{"formula": "K2Y2SO3", "sg": "Pm", "xc": "PBEsol", "one-third of the trace of the high-frequency dielectric tensor": 4.037, "mean long-wavelength refractive index": 2.009}
{"formula": "Ga3AlAs4", "sg": "P1", "case": "under +1% of biaxial strain in the (001) plane ({311} on the underlying cubic axes)", "experiment": "Ga0.75Al0.25As (alloy, F-43m): band gap 1.81 eV (film, 300 K, direct, reflectivity)", "xc": "LDA", "calculated width of the largest electronic gap close to E_F [eV]": 0.445, "calculated E_gap (HOMO-LUMO) [eV]": 0.445}
{"formula": "Ga2PAs", "sg": "Pmc2_1", "case": "(110) facet, d_slab = 3.4 Å", "xc": "HSE06@PBE", "CBM depth below vacuum [eV]": 3.17}
{"formula": "ZnI2", "sg": "P4_2/nmc", "case": "two-dimensional structure, 1 layer thick", "xc": "rVV10", "ionization potential (IP) [eV]": 6.03}
{"formula": "In2SeS", "sg": "P6_3mc", "case": "two-dimensional structure, 2-layer-thick film", "xc": "rVV10", "harmonic mean of the directional hole effective masses [mₑ]": 2.322}
{"formula": "Ti6CN5", "sg": "P2/m", "case": "N-site P (site 3 of 3), with 10% phosphorus", "xc": "PBEsol", "near-Fermi-level density of states (DOS, window half-width ≈ 0.4 eV) [states/eV per atom]": 0.382}
{"formula": "willemite-II Si3N4", "sg": "I-43d", "case": "neutral vacant N site, cell size N_atoms = 28", "experiment": "undoped Si3N4 (amorphous): band gap 5.0 eV (approximate value)", "xc": "PBE", "calculated width of the largest electronic gap close to E_F [eV]": 1.882, "calculated E_gap (HOMO-LUMO) [eV]": 0.000}
{"formula": "Na3Cl2Br", "sg": "P-6m2", "xc": "PBEsol+D3", "bulk modulus B [GPa]": 25}
{"formula": "L12 PdAu3", "sg": "Pm-3m", "xc": "PET-MAD-S 1.6 (machine-learned potential)", "bulk modulus B [GPa]": 119}
{"formula": "tetragonal scheelite BiVO4", "case": "(001) facet, d_slab = 11.6 Å", "xc": "LDA+U", "surface formation energy [J/m2]": 0.73}
{"formula": "BiOBr", "case": "two-dimensional structure", "xc": "PBEsol", "unit cell dimension a [Å]": 3.891, "vertical distance between the top and bottom atoms [Å]": 5.661}
{"formula": "Co2GaAl", "case": "(110) thin film, thickness t ≈ 8 Å", "xc": "PBE", "near-Fermi-level density of states (DOS, window half-width ≈ 0.2 eV) [states/eV per atom]": 0.727}